hybrid DFT (HSE06) gives a (100)-oriented surface of γ-P₃N₅ (5.2 Å thick) an electron affinity χ of 6.36 eV.

DFT (r2SCAN) gives the point defect V(N)⁰ (next to 3 Si) in Hf₃Si₃N₈ (space group R3) (28-atom simulation cell) a total magnetic moment per cell of 1 Bohr magnetons and a largest atomic spin magnetic moment of 0.085 Bohr magnetons.

DFT (r2SCAN) gives a (100)-oriented surface of rutile SnO₂ (space group P4₂/mnm) (4.8 Å thick) a VBM depth below vacuum of 8.39 eV. As measured, SnO2 (P42/mnm) has an ionisation energy of 7.9 eV (valence band maximum relative to vacuum).

DFT (LDA) gives alpha-PtO₂ (space group P3̄m1) a directionally averaged hole effective mass (harmonic mean) of 2.481 mₑ.

PET-OMAD-S (machine-learned potential) predicts that In₂GaAlAs₄ (space group Cm) has a formation enthalpy of -0.26 eV per atom.

DFT (PBEsol) predicts that a (010)-oriented surface of PtPdSi₂ (space group Pmc2₁) (6.0 Å thick) has a surface energy per unit area of 2.20 J/m^2.

PET-OMat-S (machine-learned potential) gives Ag substituting for Ni (next to 9 Ni and 3 Pd) in PdNi5 (space group C2/m) (1 in 30) a substitution energy of 0.71 eV.

DFT (LDA) predicts that SnGeSi10 (space group Cm) has a formation enthalpy of 0.04 eV per atom.

PET-OMAD-S (machine-learned potential) gives Pb2SSe (space group C2/m) an incompressibility of 50 GPa.

MS2 predicts that BAlN2 (space group P3m1) has a theoretical bandgap of 4.51 eV.

rev-vdW-DF2 gives WTaTe4 (space group P-6m2) an incompressibility of 39 GPa.

DFT (PBE) predicts that the point defect V(B)⁰ (site 2 of 2) in GaAl₃B₂As₆ (space group Cm) (36-atom simulation cell) has a mean outward displacement of first-shell atoms from the defect site of 0.002 angstrom and a displacement d_max of the most displaced host atom of 0.473 angstrom.

vdW-DF gives a two-dimensional crystal of WMoS₂Se₂ (space group Pm) (layer number N = 1) (remark: doubtful) an electron affinity χ of 4.30 eV.

DFT (r2SCAN) predicts that a neutral Hg-on-Mg antisite (8-fold site) in Mg5Hg3 (space group P63/mcm) (32-atom cell) has a density of states within about 0.4 eV of the Fermi energy of 0.276 states/eV per atom.

DFT (PBE) predicts that GeSi₂ (space group C2/m) has an atomic volume of 21.5 Å3/atom.

DFT (PBEsol) predicts that the point defect Cl(C) (site 2 of 3) in Zr₂W₂C₃ (space group R3m) (1 out of 12) has a density of states within about 0.4 eV of the Fermi energy of 0.378 states/eV per atom.